Simulation summary

Crystal & Symmetry & System & Method & Remark & Result \\
\hline
CuNi$_3$(010) slab & C2/m & 4.9-Å-thick slab & DFT-PBEsol & - & density of states within about 0.2 eV of the Fermi energy 1.669 states/eV per atom; spin polarization near E$_F$ -78.93 %; largest local magnetic moment (spin contribution) 0.675 μ_B \\
Pt2CuZn & I4/mmm & (100) surface, 5.9 Å film & DFT-r2SCAN & - & density of states within about 0.2 eV of the Fermi energy 0.469 states/eV per atom \\
AgCoTi$_4$ & P4/mmm & - & DFT-HSE06 & - & density of states within about 0.2 eV of the Fermi energy 0.461 states/eV per atom; spin polarization near E$_F$ 12.02 %; largest local magnetic moment (spin contribution) 1.554 μ_B \\
Ga$_2$AgRh$_2$(100) slab & P4/mbm & 3.5-Å-thick slab & HSEsol & - & density of states within about 0.2 eV of the Fermi energy 0.304 states/eV per atom \\
Nb4NiAs & P4/mcc & (101) surface, 7.8 Å film & DFT-PBEsol & - & density of states within about 0.2 eV of the Fermi energy 1.008 states/eV per atom \\
Rh2Pt & I4/mmm & (100) surface, 4.1 Å film & DFT-HSE06 & - & density of states within about 0.2 eV of the Fermi energy 0.869 states/eV per atom \\
Y3Ni2CuAl3 & - & (10-10) film, about 12 Å thick (on the ordered crystal's own axes) & DFT-PBEsol & - & density of states within about 0.2 eV of the Fermi energy 0.803 states/eV per atom \\
Al$_3$CuAu$_2$Hf$_3$(10$\bar{1}$0) slab & P$\bar{6}$2m & 17.5-Å-thick slab & HISS & - & density of states within about 0.2 eV of the Fermi energy 0.340 states/eV per atom \\
Al$_4$PtRu$_3$ & R$\bar{3}$m & - & r²SCAN+SOC & - & density of states within about 0.2 eV of the Fermi energy 0.317 states/eV per atom \\
CoNiGe & Pmc21 & (100) surface, 9.4 Å film & DFT (LDA) & - & density of states within about 0.2 eV of the Fermi energy 1.042 states/eV per atom; spin polarization near E$_F$ -33.47 %; largest local magnetic moment (spin contribution) 1.191 μ_B \\
PuGe$_3$(111) slab & Pm$\bar{3}$m & 9.7-Å-thick slab & DFT-r2SCAN & not the ground state; doubtful & density of states within about 0.2 eV of the Fermi energy 0.922 states/eV per atom \\
ZrAgAl & - & (001) film, about 11 Å thick (on the ordered crystal's own axes), with Hg for the outermost Ag & DFT-PBEsol & - & density of states within about 0.2 eV of the Fermi energy 0.575 states/eV per atom \\
GaZn$_2$Au$_2$Sc(11$\bar{2}$0) slab & P$\bar{3}$m1 & 8.9-Å-thick slab & DFT-r2SCAN & - & density of states within about 0.2 eV of the Fermi energy 0.364 states/eV per atom \\
In$_3$PtIr$_2$Mg$_3$(10$\bar{1}$0) slab & P$\bar{6}$2m & 19.7-Å-thick slab & r²SCAN+SOC & - & density of states within about 0.2 eV of the Fermi energy 0.397 states/eV per atom \\
NbHfCN(11$\bar{2}$0) slab & P3m1 & 7.8-Å-thick slab & DFT-r2SCAN & - & density of states within about 0.2 eV of the Fermi energy 0.472 states/eV per atom \\
Y3GeTe2 & C2/m & (010) surface, 19.0 Å film & AM05 & - & density of states within about 0.2 eV of the Fermi energy 0.386 states/eV per atom \\